[r2SCAN shifted to the HSE06 gap with spin–orbit coupling] Cs2RbBi2Br9 [P321, no. 150]: computed onset above band gap = 0.19 eV, onset of direct absorption at 10 per μm = 2.67 eV, direct absorption at 589 nm = 0.00 per μm, efficiency of an ideal solar cell 0.5 μm thick by direct absorption = 11.0 %
[r2SCAN+rVV10 shifted to the HSE06 gap] trigonal Se [P3121]: computed onset above band gap = 0.16 eV, onset of direct absorption at 10 per μm = 2.09 eV, direct absorption at 589 nm = 11 per μm, efficiency of an ideal solar cell 0.5 μm thick by direct absorption = 24.9 %
[r2SCAN+rVV10 shifted to the HSE06 gap] Rb2PaNp2Se6 [C2/m, no. 12]: computed onset above band gap = 0.19 eV, onset of direct absorption at 10 per μm = 2.53 eV, direct absorption at 589 nm = 6.3 per μm, efficiency of an ideal solar cell 0.5 μm thick by direct absorption = 19.2 %
[r2SCAN shifted to the HSE06 gap with spin–orbit coupling] SrCa2Te3 [Immm, no. 71]: computed onset above band gap = 1.01 eV, onset of direct absorption at 10 per μm = 3.36 eV, direct absorption at 589 nm = 0.00 per μm, efficiency of an ideal solar cell 0.5 μm thick by direct absorption = 2.5 %
[r2SCAN+U shifted to the HSE06 gap] U2CmO6 [Cc]: computed onset above band gap = 0.16 eV, onset of direct absorption at 10 per μm = 2.83 eV, direct absorption at 589 nm = 4.1 per μm, efficiency of an ideal solar cell 0.5 μm thick by direct absorption = 23.7 %
[r2SCAN+U shifted to the HSE06 gap] Eu2Mn(BO3)2 [C2/m, no. 12]: computed onset above band gap = 0.18 eV, onset of direct absorption at 10 per μm = 3.11 eV, direct absorption at 589 nm = 0.00 per μm, efficiency of an ideal solar cell 0.5 μm thick by direct absorption = 13.5 %
[r2SCAN+rVV10 shifted to the HSE06 gap] LaPrGeCl2 [P3m1, no. 156] (remark: 4f levels left out): computed onset above band gap = 0.28 eV, onset of direct absorption at 10 per μm = 1.02 eV, direct absorption at 589 nm = 32 per μm, efficiency of an ideal solar cell 0.5 μm thick by direct absorption = 15.2 %
[r2SCAN+rVV10 shifted to the HSE06 gap] Tl3Y2BiSe6 [C2/m, no. 12]: computed onset above band gap = 1.02 eV, onset of direct absorption at 10 per μm = 2.55 eV, direct absorption at 589 nm = 0.50 per μm, efficiency of an ideal solar cell 0.5 μm thick by direct absorption = 8.9 %
[r2SCAN+rVV10 shifted to the HSE06 gap] TlTmTe2 [R-3m, no. 166] (remark: 4f levels left out): computed onset above band gap = 1.62 eV, onset of direct absorption at 10 per μm = 3.08 eV, direct absorption at 589 nm = 0.00 per μm, efficiency of an ideal solar cell 0.5 μm thick by direct absorption = 3.3 %
[r2SCAN shifted to the HSE06 gap] YbZrSi2O7 [C2]: computed onset above band gap = 0.06 eV, onset of direct absorption at 10 per μm = 2.18 eV, direct absorption at 589 nm = 3.7 per μm, efficiency of an ideal solar cell 0.5 μm thick by direct absorption = 19.4 %
[r2SCAN+U shifted to the HSE06 gap] Ba2ScMoO6 [I4/mmm, no. 139]: computed onset above band gap = 1.86 eV, onset of direct absorption at 10 per μm = 3.05 eV, direct absorption at 589 nm = 0.10 per μm, efficiency of an ideal solar cell 0.5 μm thick by direct absorption = 3.8 %
[r2SCAN shifted to the HSE06 gap] Sr2OsO6 [P21/c, no. 14]: computed onset above band gap = 0.29 eV, onset of direct absorption at 10 per μm = 3.07 eV, direct absorption at 589 nm = 0.00 per μm, efficiency of an ideal solar cell 0.5 μm thick by direct absorption = 8.9 %
[r2SCAN shifted to the HSE06 gap] Li2Hg(HF2)F4 [C2/m, no. 12]: computed onset above band gap = 0.04 eV, onset of direct absorption at 10 per μm = 2.31 eV, direct absorption at 589 nm = 0.00 per μm, efficiency of an ideal solar cell 0.5 μm thick by direct absorption = 8.9 %
[r2SCAN+rVV10 shifted to the HSE06 gap] HgGeI4 [C2/m, no. 12]: computed onset above band gap = 0.65 eV, onset of direct absorption at 10 per μm = 2.52 eV, direct absorption at 589 nm = 0.00 per μm, efficiency of an ideal solar cell 0.5 μm thick by direct absorption = 11.4 %
[r2SCAN+rVV10 shifted to the HSE06 gap] CsK2OCl [P4/mmm]: computed onset above band gap = 0.43 eV, onset of direct absorption at 10 per μm = 5.54 eV, direct absorption at 589 nm = 0.82 per μm, efficiency of an ideal solar cell 0.5 μm thick by direct absorption = 19.4 %
[r2SCAN+rVV10 shifted to the HSE06 gap] BaAl2Te4 [Cccm]: computed onset above band gap = 1.00 eV, onset of direct absorption at 10 per μm = 3.48 eV, direct absorption at 589 nm = 0.00 per μm, efficiency of an ideal solar cell 0.5 μm thick by direct absorption = 2.1 %